Simulation summary

YCoGa (#189) / DFT (r2SCAN) / closest Co–Ga contact distance: 2.53 angstrom / closest Y–Co contact distance: 2.83 angstrom